DFT results

We ran rev-vdW-DF2 on the reaction Ti(CH3)I3* + H* → TiI3* + CH4* on Al-terminated γ-TiAl(110) (remark: this method missed its lab check) and found that its E_act vs. separately adsorbed reactants is 1.52 eV.

We ran r2SCAN meta-GGA on an In atom (with a share of the trapped electrons; neighbours O at 2.08, 2.11, 2.29 and 2.32 Å; nearest metal In at 2.84 Å; 2.73 Å from the defect) at interstitial H (charge -1; as a hydroxyl; nearest metals In at 2.6 Å, In at 2.6 Å, In at 2.7 Å, Ga at 2.8 Å and Ga at 2.9 Å) in indium gallium oxide (amorphous, 3 In per 1 Ga) (remark: a learned potential made the glass; it may ionize in a larger cell; metals trap two of the electrons, and in HSE06 such forms are almost never as stable as charge +1) and found that its excess s-electron population in the atomic sphere over that of the same atom in the absence of the defect is 0.08.

When the aqueous cleavage of the Si-O bond of Si((CH2)3NH2)(OH)2-OSiH3 (a cluster model of a low-k film or a silane's monolayer) by HF with H3O⁺ (3 extra explicit H2O, [preassociated etchant] = 1 M, associative mechanism) is calculated with r2SCAN-D4/SMD//B3LYP-D4 (remark: this method missed its lab check), the activation free energy at 25 °C (largest rise from the reactants or any earlier minimum) is 44.1 kJ/mol and the per-bond log10 TST rate (rate in s⁻¹) for 1 M preassociated etchant at T = 25 °C is 5.1.

We ran r2SCAN+rVV10 on α-cristobalite SiO2(101) precovered with 4.9 F/nm², with 1.2 O/nm² each then replaced by 2 F (1.63 nm^2 surface supercell) and found that its E_VBM − E_vac for the upper half of the slab is -9.51 eV and its lowest empty level of the top half of the slab, measured from vacuum is -2.37 eV.

We ran harmonic transition-state theory on optB88-vdW//rev-vdW-DF2 on the surface reaction CHCHC(CHC)CHCH_ads → CHCHC(CHC)CHC_ads + H_ads on single-crystal Co(0001) (remark: the same calculation in rev-vdW-DF2 missed its lab check on barriers) and found that its log10 of the forward rate coefficient in s⁻¹ at 200 °C is 8.7, its log10 of the forward rate coefficient in s⁻¹ at 300 °C is 9.5, its log10 of the forward rate coefficient in s⁻¹ at 400 °C is 10.1 and its lg(k_rev/s⁻¹) at 300 °C, site-normalised, unit coverages is 8.9.

When CHC adsorbed on Si-terminated TaSi2(10-12) is calculated with rev-vdW-DF2 (remark: this method missed its lab check), the formation energy with CH4(g) and H2(g) as reference states is 2.13 eV.

When a Zn atom (bonded to 4 O and 1 H; to 4 O without the defect; 1.71 Å from the defect) at interstitial H (charge -1; as H on metal; nearest metals Zn at 1.6 Å, Zn at 1.7 Å, In at 2.7 Å, In at 3.4 Å and Ga at 3.6 Å) in amorphous In-Ga-Zn oxide (In:Ga:Zn = 5:1:6) is calculated with HSE06 on r2SCAN geometries (remark: such values missed their lab check; a learned potential made the glass; usually not the lowest form at this charge; includes a lasting rearrangement of the glass), the nuclear quadrupole coupling constant C_Q of ⁶⁷Zn is 15.8 MHz.

When the reaction of adsorbed HBr with adsorbed O to give adsorbed OH and adsorbed Br on the Si-terminated (110) surface of Mo3Si is calculated with RPBE//rev-vdW-DF2 (remark: not checked against measurements), the ΔrE for separately adsorbed species is -1.21 eV.

When a vacant Ga site paired with an As-on-N substitution in wurtzite gallium nitride (P6_3mc, #186) (charge -2, spin 1/2, about Cs symmetry, nucleus: Ga with 3 N at 1.95 to 1.97 Å and 1 As at 2.36 Å, 2.36 Å from the atom with the most spin, mean of 2 alike) is calculated with HSE06 hybrid DFT (remark: the isotropic part lacks core polarization), the gallium-69 contact hyperfine constant is 82.7 MHz and the anisotropic part (A∥ − a_iso)/2 of the ⁶⁹Ga hyperfine interaction is 12.1 MHz.

When a Bi-on-Hf substitution in hafnium oxide (P4_2/nmc, #137) (Δμi = 0 for all elements, relative to the elemental phases) is calculated with HSE06 hybrid DFT (remark: a hybrid suits this metal reservoir poorly; not checked against measurements), the ΔHf (EF = E_VBM + Eg/2) is 7.92 eV, the thermodynamically stable charge state at EF = E_VBM + Eg/2 is -1 e, the ΔEf(q = +1) with the Fermi energy at the VBM is 6.79 eV and the ΔEf(q = -1) with the Fermi energy at the VBM is 11.08 eV.

We ran r2SCAN+rVV10 on the reaction H(surface) + 1/2 Br2(g) → Br(surface) + 1/2 H2(g) on Si0.5Ge0.5(100)-(2×1), with one H on each dimer atom, after replacing 0.8 H per nm² by Br (1.23 nm² cell) (remark: this method missed its lab check on metals; one random arrangement of the alloy) and found that its mean reaction energy between zero coverage and this coverage is -1.45 eV.

We ran B2GP-PLYP-D3(BJ)//ωB97X-D3(BJ) on gaseous Co(acac)2⁻ (triplet, anion of: bis(acetylacetonato)cobalt) (remark: a ground state's spin is unsure; spin-contaminated; an electronic state is unsure) and found that its electronic energy of the S = 2 state relative to the S = 1 state is -0.75 eV.

When the gas-phase reaction Ni(MeCp)2 + H2 → Ni(MeCp)H + MeCpH is calculated with transition-state theory on ωB97M(2)//PBE0-D3(BJ) (remark: not checked against measurements; the saddle lies below the separated products; oxidative addition wasn't searched), the log10(k′/s⁻¹), with k′ the pseudo-first-order rate constant at 100 Pa co-reactant and 200 °C is -16.2, the log10(k′/s⁻¹), with k′ the pseudo-first-order rate constant at 100 Pa co-reactant and 300 °C is -12.7 and the log10(k′/s⁻¹), with k′ the pseudo-first-order rate constant at 100 Pa co-reactant and 400 °C is -10.2.

When gaseous ZnFI (name: fluoroiodozinc) is calculated with binary-encounter-Bethe (BEB) theory on Hartree-Fock orbitals with an ωB97M-V threshold (remark: not checked against measurements), the peak total electron-impact ionisation cross-section is 8.31 Å² and the incident electron energy at maximum ionization cross section is 70 eV.

We ran detailed balance with unit sticking on rev-vdW-DF2 on the RuOF/Ru(0001) adsorption system (remark: this method missed its lab check on binding energies) and found that its log10 of the desorption rate constant in s⁻¹ at 200 °C is -34.5, its log10 of the desorption rate constant in s⁻¹ at 300 °C is -25.5 and its log10 of the desorption rate constant in s⁻¹ at 400 °C is -19.1.

We ran r2SCAN+rVV10 on the band of the N-H stretch of hydrogen-bonded NH bonded to Hf and Si (one mode per cell) at the reacting site after the step N-H* + HfCp(NMe2)3 → N-Hf(C5H5)(NMe2)2* + HNMe2 on (0001) surface of β-Si3N4 bearing 6.0 NH2 and 6.0 NH per square nanometer (supercell cross-section 1.5 nm²) (remark: the product may have lower forms) and found that its ⟨d⟩ of the stretching bonds is 1.026 Å, its Cartesian force constant of the bonded pair projected onto the bond axis is 36.5 eV/Å² and its HB length (H...N) is 2.08 Å.

We ran G₀W₀@r2SCAN + r2SCAN relaxation energies on a Ru-on-Zr substitution in zirconia (Pca2_1, #29) (remark: less sure for a partly filled d or f shell; the host's gap may be too narrow; not converged with the cell's size; not checked against measurements) and found that its transition level ε(-1/-2) measured from the VBM is 3.91 eV and its transition level ε(-2/-4) measured from the VBM is 4.65 eV.

We ran rev-vdW-DF2 on BBr3 (solid) (molecular solid, P63/m, 2 f.u. per primitive cell) (remark: this method missed its lab check on differences between like compounds; probably too high, as the crystal has no thermal expansion or disorder; the crystal's vibrations may need more k-points) and found that its Δ_subS at 298 K and 1 bar is 151 J/(mol K).

When one manganese atom on free-standing monolayer 1H-WS2 with one tungsten vacancy (adsorbed state, relaxed) is calculated with r2SCAN+rVV10 (remark: this method missed its lab check), the out-of-plane distance from the center plane of the sheet is 0.00 Å.

When an extra Na atom in hydrogenated amorphous silicon carbonitride (SiCN:H) with 21% H (charge +1, mean over cells) is calculated with r2SCAN meta-GGA (remark: the glass is a bond-switching model), the Bader charge of Na at the transition state of migration is 0.85 e, the saddle-point net spin moment for migration is 0 μ_B, the Na nearest-neighbor distance at the top of the migration barrier is 1.89 Å and the glass strain energy at the top of the migration barrier is 0.37 eV.

We ran r2SCAN meta-GGA on an O atom (bonded to 2 In and 1 Ga; 3.68 Å from the defect) at an O vacancy holding one H (charge -1; as H on metal; the missing O was bonded to 2 In and 2 Zn; nearest metals In at 1.5 Å, In at 2.1 Å, Zn at 2.5 Å, Zn at 2.6 Å and Ga at 3.9 Å) in amorphous InGaZnO4 of low density (5.24 g/cm³) (remark: such values missed their lab check; a learned potential made the glass; metals trap two of the electrons, and in HSE06 such forms are almost never as stable as charge +1) and found that its ¹⁷O quadrupole coupling constant (C_Q) is 4.53 MHz and its EFG asymmetry parameter η is 0.61.

When a 3-layer WSe2 slab with the stacking sequence AbA BcB CaC (stacking written from the bottom layer up, anion sites capitalized) is calculated with rev-vdW-DF2 (remark: not checked against measurements), the a (constrained to the monolayer lattice constant aML) is 3.299 Å, the per-interface interlayer cohesive energy is 22.40 meV/Å^2, the out-of-plane potential difference (top minus bottom, in vacuum) is -106.7 mV and the OOP 2D polarization (positive when pointing up) is -0.945 pC/m.

When the reaction OH* → H* + O* on Si-terminated tetragonal MoSi2(112) precovered with 14.5 O per nm² (cell cross-section 1.24 nm^2) is calculated with harmonic transition-state theory on optB88-vdW//rev-vdW-DF2 (remark: the same calculation in rev-vdW-DF2 missed its lab check on clean surfaces' barriers; the surface itself rearranges; the layer has a lower arrangement that the search missed; counts from the reactant's rearranged layer; the top may be too high, as its layer is in a higher form than the reactant's; may include a further rebuilding of the surface), the lg(k_rev/s⁻¹) at 300 °C, site-normalised, unit coverages is -1.4.

We ran HSE06 hybrid DFT on interstitial P in 4H-SiC (P63mc) (in the lowest form on its migration path) (remark: a rival form or path lies close; not checked against measurements) and found that its algebraically smallest eigenvalue of Pij, the elastic dipole tensor, in the +3 charge state with EF at the valence-band edge (positive if the crystal expands) is 26.9 eV, its intermediate principal double-force moment of the defect (elastic dipole, positive = expansive), charge +3, Fermi level at the top of the valence band is 33.1 eV and its largest principal value of the elastic dipole tensor in charge state +3 with the Fermi level at the VBM (positive for lattice expansion) is 43.9 eV.

When the reaction La* + F* + H2O(g) → La(OH)* + HF(g) at a top La atom (originally bonded to 9 F) on LaF3(0001) (1.33 nm² cell) is calculated with rev-vdW-DF2//r2SCAN+rVV10 (remark: not checked against measurements), the ligand-uptake reaction energy is 0.58 eV.

When H at an interstitial site paired with a F-on-O substitution in θ-alumina (C2/m, #12) (most stable geometry for each charge state) is calculated with HSE06 hybrid DFT (remark: not checked against measurements), the ε(0/-2) − E_VBM at ΔV/V = -1.5% (hydrostatic) is 6.591 eV, the (0/-2) charge transition level above the VBM at -2% biaxial strain in the (001) plane is 6.668 eV, the Fermi level above EV at which the stable charge state changes between 0 and -2, at -1% strain under uniaxial stress along [100] is 6.556 eV and the Fermi level above EV at which the stable charge state changes between 0 and -2, at +1% strain under uniaxial stress along [100] is 6.535 eV.

We ran ωB97M-V without VV10//ωB97X-D3(BJ) on gaseous [ZnF2]2 (name: zinc difluoride dimer) (remark: not checked against measurements) and found that its mean static electronic polarizability volume α′ is 5.99 Å3.

We ran harmonic transition-state theory on rev-vdW-DF2 on the reaction Al(CH3CH(CH2)CH3)(Cp)* → Al(CH3CH(CH2)CH3)* + (Cp)* on Al-terminated Al3Ta(110) (remark: this method missed its lab check on barriers) and found that its log10 of the forward rate coefficient in s⁻¹ at 200 °C is 6.8, its log10 of the forward rate coefficient in s⁻¹ at 300 °C is 7.8, its log10 of the forward rate coefficient in s⁻¹ at 400 °C is 8.6 and its lg(k_rev/s⁻¹) at 300 °C, site-normalised, unit coverages is 7.9.

When the reaction H(g) → H(surface) on Si(111), each top Si atom capped by one H, after adsorption of 5.2 H nm⁻² (1.15 nm^2 surface supercell) is calculated with HSE06//r2SCAN+rVV10 (remark: r2SCAN+rVV10 missed its lab check on metals; a rebuilt layer, which a real surface needn't reach), the mean reaction energy between zero coverage and this coverage is -2.16 eV.

When an O atom (bonded to 4 In at 2.14 to 2.28 Å) (the highest in coupling of 3 such) in amorphous In-Zn oxide (In:Zn = 2:1) (defect-free, quenched sample 1) is calculated with LAK on r2SCAN geometries (remark: such values missed their lab check; a learned potential made the glass), the ¹⁷O quadrupole coupling constant (C_Q) is 2.89 MHz.

We ran DFT (PBEsol) on the band of the Mo-O stretch of O bonded to Mo (mixed with the twist of NH2 bonded to Al and Mo; bend of NH bonded to three Al; the lower in wavenumber of 2 such; one mode per cell) at the reacting site after the step N-H* + MoO2Cl2 → N-MoO2Cl* + HCl on AlN(10-10) with all Al on-top sites singly occupied by NH2 and all N on-top sites by H (supercell cross-section 0.9 nm²) (remark: the product may have lower forms) and found that its ν̃_harm is 875 cm^-1.

We ran RPBE on Al/Ir(111) (single adatom) (remark: the same calculation in r2SCAN+rVV10 missed its lab check on metal adatoms) and found that its adatom adsorption energy, E_ads = E(slab+atom) − E(slab) − E(atom) is -3.942 eV.